Recoil-free γ-ray resonance absorption by gold-197 in La2Pt4AuAl3 (space group P-4m2) was studied in r2SCAN, where its Au quadrupole splitting equals 0.01 mm/s, its Vzz(Au) equals 0.053 ×10²¹ V/m² and its η of the EFG at Au equals 0.00. Recoil-free γ-ray resonance absorption by gold-197 in Ca8Rh3Au2 (space group Cmmm) was studied in r2SCAN, where its Au quadrupole splitting equals -0.45 mm/s, its Vzz(Au) equals -4.24 ×10²¹ V/m² and its η of the EFG at Au equals 0.04. Interstitial barium (Ba_i) in LiBa2ReN4 (space group P21/m) was studied in r²SCAN with HSE06 band edges (remark: further charges may be stable), where its (2+/+) CTL above the VBM equals 2.61 eV, its (2+/+) CTL below the CBM equals 0.21 eV and its (+/0) CTL above the VBM equals 2.77 eV. Within r2SCAN, K2NaZnF6 (space group Fm-3m) is found to have a spin-wave stiffness coefficient of 403 meV Å² and an Aex of 1.2 pJ/m. S on Ge's site in zinc-blende GeSi (space group F-43m) was studied in HSE06 (remark: further charges may be stable), where its (2+/+) CTL above the VBM equals 0.33 eV, its (2+/+) CTL below the CBM equals 0.77 eV, its (+/0) CTL above the VBM equals 0.76 eV and its donor ionization energy (+/0) equals 0.34 eV. A defect pair of a titanium-for-molybdenum substitution and a hydrogen interstitial defect (Ti_Mo–H_i) in 2H-molybdenum disulfide (space group P63/mmc) was studied in HSE06, where its total magnetisation (charge state 0) equals 1 μ_B and its total magnetisation (charge state -1) equals 0 μ_B. Pd3AuTe8 (space group C2/m) was studied in r²SCAN+rVV10, where its Vzz(Au) equals 8.91 ×10²¹ V/m², its η of the EFG at Au equals 0.54, its size of the Au NMR quadrupolar coupling CQ equals 118 MHz and its highest nuclear quadrupole resonance frequency of gold equals 61.7 MHz. Recoil-free γ-ray resonance absorption by gold-197 in Sc4CoRh2Au (space group R-3m) was studied in r2SCAN, where its Au quadrupole splitting equals -0.16 mm/s, its Vzz(Au) equals -1.50 ×10²¹ V/m² and its η of the EFG at Au equals 0.00.